First-principles data

r2SCAN on HSE06 geometries predicts that Pt_Ga in GaN (gallium mononitride) (charge +2, spin 1/2, about Cs symmetry, nucleus: Ga with 4 N at 1.92 to 2.01 Å, 3.21 Å from the atom with the most spin, mean of 4 alike) (remark: the isotropic part lacks core polarization; in a test radical the isotropic part was over 25% off the all-electron value) has an A_iso(⁶⁹Ga) of -18.2 MHz and a ⁶⁹Ga anisotropic hyperfine parameter b (A∥ = a + 2b) of -0.98 MHz.